Computed values

NiCuDyGe2 (I-4m2, tetragonal), [100] axis strained uniaxially by -1.5% | MACE-MPA-0 (machine-learned potential) | energy relative to the unstrained cell: 1.462 meV/atom | uniaxial stress, positive in tension: -1.869 GPa
Be2Hg2SeTe3 (P3m1, trigonal), +0.8% isotropic strain within the (10-10) plane | DFT-PBEsol | energy relative to the unstrained cell: 0.942 meV/atom | mean in-plane stress, positive in tension: 0.735 GPa
W2TiMoS8 (P3m1), +0.8% biaxial strain in the (0001) plane | r²SCAN+rVV10 | energy relative to the unstrained cell: 1.894 meV/atom | mean in-plane stress, positive in tension: 2.208 GPa
Sc2Sr3O7 (I4/mmm, tetragonal), +1.5% isotropic strain within the (001) plane | MACE-MPA-0 (machine-learned potential) | energy relative to the unstrained cell: 4.508 meV/atom | mean in-plane stress, positive in tension: 3.156 GPa
ordered GaP0.2As0.8 (Imm2, orthorhombic), under biaxial strain of +3% in the (001) plane, other dimensions fixed | GFN1-xTB (tight binding) | energy relative to the unstrained cell: 16.14 meV/atom | mean in-plane stress, positive in tension: 3.401 GPa
InCuAg2S4 (I-42m, tetragonal), -0.8% isotropic strain within the (001) plane | DFT-r2SCAN | energy relative to the unstrained cell: 0.374 meV/atom | mean in-plane stress, positive in tension: -0.386 GPa
21R-SiC, strained +6.75% in shear between [1-100] and [11-20] | Tersoff (force field) | energy relative to the unstrained cell: 26.46 meV/atom | shear stress: 12.04 GPa
RhSrNaF6 (P312, trigonal), +0.8% isotropic strain within the (0001) plane | PET-MAD-S 1.6 (machine-learned potential) | energy relative to the unstrained cell: 0.329 meV/atom | mean in-plane stress, positive in tension: 0.435 GPa
Ni3Pt2Co2 (C2/m, monoclinic), [010] axis strained uniaxially by +2.4% | EAM (force field) | energy relative to the unstrained cell: 1.945 meV/atom | uniaxial stress, positive in tension: 2.310 GPa
Ga4In3SbAs6 (Cm, monoclinic), under biaxial strain of +2% in the (001) plane, other dimensions fixed | PET-OMat-S (machine-learned potential) | energy relative to the unstrained cell: 8.039 meV/atom | mean in-plane stress, positive in tension: 2.272 GPa
tetragonal InTlTe2 (I4/mcm, tetragonal), -1% isotropic strain within the (100) plane | DFT-r2SCAN | energy relative to the unstrained cell: 1.074 meV/atom | mean in-plane stress, positive in tension: -0.499 GPa
PtZrS4 (P2/m, monoclinic), [001] axis strained uniaxially by -1% | PET-OMat-S+D3(BJ) (machine-learned potential) | energy relative to the unstrained cell: 0.609 meV/atom | uniaxial stress, positive in tension: -1.004 GPa
BaCu2S2 (I4/mmm), -0.75% uniaxial strain along [110] | vdW-DF-cx | energy relative to the unstrained cell: 0.296 meV/atom | uniaxial stress, positive in tension: -0.637 GPa
SiO2 (P21/c, monoclinic), -0.75% isotropic strain within the (100) plane | PET-OMAD-S (machine-learned potential) | energy relative to the unstrained cell: 0.209 meV/atom | mean in-plane stress, positive in tension: -0.202 GPa
Mo5Ta2 (R-3m, rhombohedral), -1% isotropic strain within the (10-10) plane | PET-OMat-S (machine-learned potential) | energy relative to the unstrained cell: 3.626 meV/atom | mean in-plane stress, positive in tension: -3.577 GPa
K2NiF4-type Ca2GeO4 (I4/mmm), -0.75% biaxial strain in the (001) plane | PET-OMat-S (machine-learned potential) | energy relative to the unstrained cell: 0.981 meV/atom | mean in-plane stress, positive in tension: -1.754 GPa
Nb2O5 (Pmma), +1% biaxial strain in the (001) plane | MACE-MPA-0 (machine-learned potential) | energy relative to the unstrained cell: 3.043 meV/atom | mean in-plane stress, positive in tension: 3.653 GPa
rock-salt InN (Fm-3m, cubic), -0.8% isotropic strain within the (001) plane | SevenNet-l3i5 (machine-learned potential) | energy relative to the unstrained cell: 1.456 meV/atom | mean in-plane stress, positive in tension: -2.273 GPa
ordered Sn0.5Ge0.5Se (C2/m, monoclinic), ε = +2% along [0001], all other strain components zero | PET-MAD-S 1.6 (machine-learned potential) | energy relative to the unstrained cell: 2.592 meV/atom | uniaxial stress, positive in tension: 1.656 GPa
Ne (Im-3m), +3% biaxial strain in the (001) plane | PET-MAD-S 1.6+D3(BJ) (machine-learned potential) | energy relative to the unstrained cell: 0.057 meV/atom | mean in-plane stress, positive in tension: 0.040 GPa
simple cubic Si, +2.25% isotropic strain within the (001) plane | optB88-vdW (remark: doubtful: the k-mesh, or the interpolation on it, may be too coarse) | energy relative to the unstrained cell: 11.38 meV/atom | mean in-plane stress, positive in tension: 4.330 GPa
Sr4SeTe3 (Cmmm), +1.2% uniaxial strain along [100] | PET-MAD-S 1.6 (machine-learned potential) | energy relative to the unstrained cell: 0.808 meV/atom | uniaxial stress, positive in tension: 0.603 GPa
Hf3Mn2Pd (P4/mmm), -2% biaxial strain in the (110) plane | DFT-r2SCAN (remark: doubtful) | energy relative to the unstrained cell: 12.04 meV/atom
Sn2Mo15Se19 (R-3c, rhombohedral), -2% isotropic strain within the (0001) plane | CAM-B3LYP | energy relative to the unstrained cell: 3.717 meV/atom | mean in-plane stress, positive in tension: -1.300 GPa
In2GaAlSb2As2 (Cm), +1.6% uniaxial strain along [001] | DFT-r2SCAN | energy relative to the unstrained cell: 1.794 meV/atom | uniaxial stress, positive in tension: 1.276 GPa
ordered Sn0.5Si0.5O2 (P312, trigonal), -1.5% isotropic strain within the (0001) plane | rigid-ion Morse (force field) (remark: doubtful: the cell's symmetry or starting geometry may have kept it from a lower structure) | energy relative to the unstrained cell: 3.857 meV/atom | mean in-plane stress, positive in tension: -2.127 GPa
TaCo2Al (Fm-3m), -0.5% biaxial strain in the (001) plane | PET-OMat-S (machine-learned potential) | energy relative to the unstrained cell: 0.607 meV/atom | mean in-plane stress, positive in tension: -1.390 GPa
Li3N (P6/mmm, hexagonal), +1% isotropic strain within the (0001) plane | DFT-r2SCAN | energy relative to the unstrained cell: 1.048 meV/atom | mean in-plane stress, positive in tension: 1.529 GPa
Be4Cd2Se3Te3 (P3m1, trigonal), under biaxial strain of +2.4% in the (0001) plane, other dimensions fixed | PET-OMAD-S (machine-learned potential) | energy relative to the unstrained cell: 9.692 meV/atom | mean in-plane stress, positive in tension: 2.682 GPa
Ag5Pd4 (Immm, orthorhombic), -3% isotropic strain within the (100) plane | EAM (force field) | energy relative to the unstrained cell: 18.30 meV/atom | mean in-plane stress, positive in tension: -6.178 GPa
Ni5Ir (P-62m, hexagonal), -1.5% isotropic strain within the (0001) plane | MACE-MPA-0 (machine-learned potential) | energy relative to the unstrained cell: 8.090 meV/atom | mean in-plane stress, positive in tension: -7.758 GPa
chalcopyrite SnCdAs2 (I-42d, tetragonal), +3% isotropic strain within the (001) plane | DFT-PBEsol | energy relative to the unstrained cell: 9.558 meV/atom | mean in-plane stress, positive in tension: 1.810 GPa